[r2SCAN+U] Ca3 O12 V5 in C2/c: elastic stiffness constant C44 = 74.9 GPa, elastic stiffness constant C55 = 54.5 GPa, elastic stiffness constant C66 = 54.0 GPa, elastic stiffness constant C15 = 4.2 GPa, elastic stiffness constant C25 = -1.3 GPa, elastic stiffness constant C35 = 2.4 GPa
[r²SCAN] La4Ir3Ge in Pmm2: elastic stiffness constant C44 = 36.1 GPa, elastic stiffness constant C55 = 14.9 GPa, elastic stiffness constant C66 = 18.7 GPa